DFT results

Compound & Symmetry & System & Theory & Remark & Result \\
\hline
Ru5PtAl6 & C2/m & - & optB88-vdW & - & near-Fermi-level density of states (DOS, window half-width ≈ 0.4 eV) 0.633 states/eV per atom \\
PdPtTe2 & C2/m & - & DFT-PBEsol & - & near-Fermi-level density of states (DOS, window half-width ≈ 0.4 eV) 0.517 states/eV per atom; highest Γ-point phonon frequency of the simulation cell 168.8 1/cm; mixing energy relative to PdTe and PtTe in the P63/mmc structure -11.84 meV atom⁻¹ \\
Al3InN2PAs & Cm & - & DFT-r2SCAN & - & near-Fermi-level density of states (DOS, window half-width ≈ 0.4 eV) 0.107 states/eV per atom; highest Γ-point phonon frequency of the simulation cell 663.9 1/cm; mixing energy relative to In4N2PAs and Al4N2PAs in the Cm structure 91.82 meV atom⁻¹ \\
SnSi6C2Ge5 & R3m & - & DFT (LDA) & - & near-Fermi-level density of states (DOS, window half-width ≈ 0.4 eV) 0.079 states/eV per atom \\
Ta2WSnS8 & P3m1 & on the lattice of Ta2WSnSe8 & r²SCAN+rVV10 & - & near-Fermi-level density of states (DOS, window half-width ≈ 0.4 eV) 0.360 states/eV per atom \\
ZrTi3Zn2N2 & Pm & - & DFT-PBEsol & - & near-Fermi-level density of states (DOS, window half-width ≈ 0.4 eV) 0.554 states/eV per atom; VRH shear modulus G 70.15 GPa; Hill Young's modulus EH 181.0 GPa; highest Γ-point phonon frequency of the simulation cell 611.4 1/cm; mixing energy relative to Ti2ZnN and Zr2ZnN in the R-3m structure 21.09 meV atom⁻¹; Poisson's ratio (Voigt–Reuss–Hill average) 0.290 \\
V4WRu & P4/mmm & - & DFT (LDA) & - & near-Fermi-level density of states (DOS, window half-width ≈ 0.4 eV) 0.729 states/eV per atom \\
Ta2Nb2Ru & I4/mmm & - & DFT-r2SCAN & - & near-Fermi-level density of states (DOS, window half-width ≈ 0.4 eV) 0.596 states/eV per atom \\
GeSe & Cmc21 & - & HSE06+D3(BJ) & - & near-Fermi-level density of states (DOS, window half-width ≈ 0.4 eV) 0.035 states/eV per atom \\
Pt2NiPdSi2 & P-4m2 & - & DFT (LDA) & - & near-Fermi-level density of states (DOS, window half-width ≈ 0.4 eV) 0.200 states/eV per atom \\
Hf2SnBi3 & P-4m2 & - & DFT-PBEsol & - & near-Fermi-level density of states (DOS, window half-width ≈ 0.4 eV) 0.421 states/eV per atom; highest Γ-point phonon frequency of the simulation cell 184.8 1/cm \\
KHfTe2 & R3m & - & mTASK & - & near-Fermi-level density of states (DOS, window half-width ≈ 0.4 eV) 0.430 states/eV per atom \\
Sc2InP & C2/m & - & DFT-r2SCAN & - & near-Fermi-level density of states (DOS, window half-width ≈ 0.4 eV) 0.479 states/eV per atom; highest Γ-point phonon frequency of the simulation cell 357.0 1/cm \\
La3Ni2 & Fmmm & - & DFT-HSE06 & - & near-Fermi-level density of states (DOS, window half-width ≈ 0.4 eV) 0.856 states/eV per atom \\
CaLaGaSi & Amm2 & - & TASK & - & near-Fermi-level density of states (DOS, window half-width ≈ 0.4 eV) 0.328 states/eV per atom \\
Ru4NiRh3P4 & P-43m & - & DFT-r2SCAN & doubtful & near-Fermi-level density of states (DOS, window half-width ≈ 0.4 eV) 0.688 states/eV per atom \\